## ZrTa8AlC6 (P-6m2), +1.6% biaxial strain in the (0001) plane
GGA-PBEsol results
lattice constant a: 3.162 Å
lattice constant c: 24.59 Å
density: 12.77 g/cm³
mean distance to the nearest neighbour: 2.299 Å
shortest distance from Al to its first shell of neighbours: 2.859 Å
longest distance from Al to its first shell of neighbours: 3.162 Å